* fcc Cu(100) on monoclinic HfZrO4(001) [ferroelectric hafnia (100)]: r2SCAN+rVV10 (remark: this method failed a lab check: work of separation) work of separation 1.16 J/m²
* hexagonal LaZn5(0001)/orthorhombic KAs(001) stack: r2SCAN+rVV10 with HSE06 band edges (remark: this method failed a lab check: a barrier's change between two metals on one substrate) electron barrier 0.546 eV, hole barrier 0.800 eV
* Rb2Se2O7 (space group C2/c), (001) surface: DFT (r2SCAN) surface energy 0.21 J/m2
* tetragonal InGaAs2(100) [zincblende (110)]/cubic PbTe(110) heterojunction, fit 3: r2SCAN+rVV10 with HSE06 band edges valence offset (film less substrate) 0.318 eV, conduction offset (film less substrate) 0.492 eV
* I4/mmm MoSi2(001) on P63/m Ti3Se4(11-20): r2SCAN+rVV10 work of separation 1.11 J/m², shortest distance across 2.27 Å, contact potential 0.143 eV
* Fm-3m CaS(100) on F-43m BAs(110): r2SCAN+rVV10 work of separation 0.334 J/m², shortest distance across 2.00 Å, interface dipole -1.13 eV
* InGaN2 (space group I-42d): DFT (r2SCAN) shear modulus 79 GPa, Young's modulus 204 GPa
* B1 KI(100) on cubic Rb2SnCl6(100): r2SCAN+rVV10 work of separation 0.161 J/m², shortest distance across 3.14 Å, interface dipole 0.314 eV
* amorphous La0.9Si0.1O1.55 on GaN: r2SCAN with hybrid band edges (remark: a learned potential made the glass) hole barrier 0.214 eV
* cubic LaH2(111) on hexagonal Zr5Ge3(0001): r2SCAN+rVV10 work of separation 1.76 J/m², shortest distance across 2.07 Å, contact potential -1.51 eV
* cubic BaF2(111)/rhombohedral YOF(0001) heterojunction: r2SCAN+rVV10 with HSE06 band edges valence offset (film less substrate) -2.08 eV, conduction offset (film less substrate) 0.0977 eV
* tetragonal AgYTe2(001) on scheelite ZrGeO4(001): r2SCAN+rVV10 work of separation 0.596 J/m², shortest distance across 2.37 Å, interface dipole 0.264 eV